Simulation summary

Ni(001) on KBr(110); r2SCAN+rVV10; interfacial spacing d 2.29 Å
Co(0001) on LiYF4(112) (scheelite structure); r2SCAN+rVV10; interfacial spacing d 2.10 Å
crystalline Ta3Lu deposited on a-HfO2; r2SCAN with HSE06 band edges (remark: a learned potential made the glass; doubtful); hole Schottky barrier 4.386 eV
Fd-3m LaRh2(110) on F-43m CdSe(110); r2SCAN+rVV10 (remark: this method failed a lab check: work of separation); work per unit area to separate the interface into two free surfaces 1.96 J m-2
crystalline PdRu deposited on a-HfSiO4; r2SCAN with HSE06 band edges (remark: a learned potential made the glass; doubtful); hole Schottky barrier 3.782 eV
LaFeO3(001) (Pnma)/MgSe(100) (Fm-3m) interface; r2SCAN+rVV10 with HSE06 band edges; valence-band edge of the film above that of the substrate -1.58 eV; conduction-band edge of the film above that of the substrate -0.46 eV
monolayer GeSe supported on Mo(110); r2SCAN+rVV10 with HSE06 band edges (remark: the sheet didn't stay whole; this method failed a lab check: a barrier's change between two contacts, against spectra); electron Schottky barrier 1.141 eV; hole Schottky barrier 0.73 eV
AlGaAs (Al content 68.75%)/AlAsP (P content 50%) interface (substrate: GaAs(001)); HSE06+SOC; conduction-band edge of the second layer above that of the first layer -0.396 eV; valence-band edge of the first layer above that of the second layer 0.364 eV; theoretical band gap Eg of the first layer 1.954 eV; theoretical band gap Eg of the second layer 1.923 eV
Zr3Au/diamond(001) Schottky junction; DFT (r2SCAN); interface energy 3.43 J m-2
InTaO4(110) (P2/c) with a SiC(110) (F-43m) overlayer; r2SCAN+rVV10; work per unit area to separate the interface into two free surfaces 2.50 J m-2; shortest nearest-neighbour distance across the interface 1.67 Å; interfacial dipole energy 0.98 eV
crystalline Ti3HfN4 on amorphous HfSiO4 with 7 O/nm² between them; r2SCAN with HSE06 band edges (remark: a learned potential made the glass; doubtful); hole Schottky barrier 3.167 eV
Pnma MoO3(100) on P31c Si3N4(10-10); r2SCAN+rVV10 with HSE06 band edges; valence-band edge of the film above that of the substrate -1.96 eV; conduction-band edge of the film above that of the substrate -4.90 eV
Cu3VSe4(100) (P-43m) with a TmTl(100) (Pm-3m) overlayer; r2SCAN+rVV10 (remark: this method failed a lab check: work of separation); work per unit area to separate the interface into two free surfaces 2.33 J m-2
Er3Si5/Si(001) Schottky junction, with Ir segregated at the interface; r2SCAN with HSE06 band edges (remark: this method failed its lab check; 4f levels left out); electron Schottky barrier 0.18 eV; hole Schottky barrier 0.94 eV
interstitial hydrogen at the interface between C49-TiSi2(131) and Si(111), 1.3×10¹⁴ per cm²; hybrid DFT (HSE06) (remark: an idealized interface; the same calculation in r2SCAN failed its lab check); impurity energy at the interface relative to the Si interior -1.78 eV; difference in dopant formation energy, interface minus bulk C49-TiSi2 -1.24 eV; partition energy, bulk C49-TiSi2 minus bulk Si -0.54 eV; n-SBH shift relative to the undoped interface -0.04 eV
Y3Si5 on GaP(001); r2SCAN with HSE06 band edges (remark: this method failed a lab check: a barrier's change between two contacts on one III–V crystal; this method failed a lab check: a barrier's change between two nitrides or other such compounds on Si or Ge); electron Schottky barrier 1.05 eV; hole Schottky barrier 1.19 eV